First-principles data

[SCAN] Sn2SSe3, two-dimensional crystal (remark: doubtful): VBM depth below vacuum = 6.49 eV
[BLYP] SnBiSbTe4, sheet (remark: doubtful): VBM depth below vacuum = 4.94 eV
[PBEsol+D3(BJ)] GaInTe2, two-dimensional crystal (remark: doubtful): VBM depth below vacuum = 5.06 eV
[HSE06] MgCdCl4, two-dimensional crystal, +3.2% equibiaxial in-plane strain: VBM depth below vacuum = 8.99 eV
[LDA] GeInSbSe4, two-dimensional crystal (remark: doubtful): VBM depth below vacuum = 5.54 eV
[HSEsol] MoS2, two-dimensional crystal: VBM depth below vacuum = 6.43 eV
[r2SCAN] GeInSbTe4, sheet (remark: doubtful): VBM depth below vacuum = 5.50 eV
[PBE] Si2AsP, two-dimensional crystal, -1% equibiaxial in-plane strain: VBM depth below vacuum = 5.57 eV